DFT results

At the r2SCAN meta-GGA level, the (114) surface of Ca3Au4Ga4 (Immm) shows a specific surface energy of 0.86 J/m^2.
According to r2SCAN meta-GGA, a (110) slab of tetragonal Pd6MnMg2 (P42/mnm) has a specific surface energy of 1.51 J/m^2.
According to r2SCAN meta-GGA, a (11-23) slab of rhombohedral AlIn3O6 (R-3) has a specific surface energy of 1.37 J/m^2.
According to r2SCAN+rVV10, the (13-1) surface of InSb15Br48 (Cm) has a specific surface energy of 0.16 J/m^2.
According to r2SCAN meta-GGA, a (114) slab of tetragonal Sn3Ga8Mg4SiN16 (I-4m2) has a specific surface energy of 1.93 J/m^2.
According to r2SCAN meta-GGA, the (10-1) surface of Sc4Rh2In5 (P2/m) has a specific surface energy of 1.04 J/m^2.
According to r2SCAN+rVV10, the (21-31) surface of TbMgGa (P-62m) has a specific surface energy of 1.44 J/m^2.
According to r2SCAN meta-GGA, a (110) slab of cubic Cu3Ge (Pm-3m) has a specific surface energy of 1.23 J/m^2.
According to r2SCAN meta-GGA, a (211) slab of antiperovskite CuNi3N has a specific surface energy of 2.04 J/m^2.
According to r2SCAN+rVV10, a (001) slab of monoclinic ZrIn2Se3 (P21/m) has a specific surface energy of 0.27 J/m^2.
At the r2SCAN meta-GGA level, a (100) slab of cubic BeRu2Nb (Fm-3m) shows a specific surface energy of 2.73 J/m^2.
According to r2SCAN meta-GGA, a (11-22) slab of hexagonal Zr5Sb3S (P63/mcm) has a specific surface energy of 1.04 J/m^2.
According to r2SCAN meta-GGA, a (02-21) slab of rhombohedral Al3AuHf2 (R-3m) has a specific surface energy of 1.82 J/m^2.
At the r2SCAN+rVV10 level, the (11-20) surface of Cs4BaI6 (R-3c) shows a specific surface energy of 0.16 J/m^2.
At the r2SCAN meta-GGA level, a (110) slab of orthorhombic Pr3Li4Ge4 (Immm) shows a specific surface energy of 1.01 J/m^2.
At the r2SCAN meta-GGA level, a (112) slab of tetragonal Ag2BaGe2 (I4/mmm) shows a specific surface energy of 0.68 J/m^2.
According to r2SCAN meta-GGA, a (010) slab of monoclinic Zn3MgO4 (Cm) has a specific surface energy of 1.26 J/m^2.
According to r2SCAN meta-GGA, a (110) slab of monoclinic Mo2Nb6Hf (C2/m) has a specific surface energy of 2.51 J/m^2.
According to r2SCAN meta-GGA, a (100) slab of monoclinic Cd2Ti4O (C2/m) has a specific surface energy of 1.46 J/m^2.
According to r2SCAN meta-GGA, a (111) slab of orthorhombic ZnTi2Ge3 (Amm2) has a specific surface energy of 1.34 J/m^2.
According to r2SCAN meta-GGA, a (401) slab of orthorhombic Ti5Ge2Si2 (Cmce) has a specific surface energy of 1.77 J/m^2.
At the r2SCAN meta-GGA level, a (110) slab of cubic InPt4Gd (F-43m) shows a specific surface energy of 1.41 J/m^2.
According to r2SCAN meta-GGA, a (001) slab of epsilon-SnCu3 (Pmmn) has a specific surface energy of 0.89 J/m^2.
At the r2SCAN meta-GGA level, the (103) surface of Mg2PdAg (P4/mmm) shows a specific surface energy of 1.09 J/m^2.